Calculated properties

crystal, symmetry, case, method, remark, nitrogen-14 hyperfine interaction tensor eigenvalue closest to zero [MHz], ¹⁴N principal hyperfine coupling constant (middle by magnitude) [MHz], largest-magnitude principal value of the ¹⁴N hyperfine tensor [MHz], core-polarization correction to the ¹⁴N Fermi-contact hyperfine coupling [MHz]
β-Si3N4, P63/m, "O on N's site next to P on Si's site, charge +1, spin 1/2, on the N site with 3 Si at a mean 1.73 Å, about Cs symmetry, nucleus: N with 1 P at 1.66 Å and 2 Si at 1.78 to 1.79 Å, 1.66 Å from the atom with the most spin, mean of 2 alike", HSE, this charge is never the stable one, 11.5, 11.6, 28.2, -5.05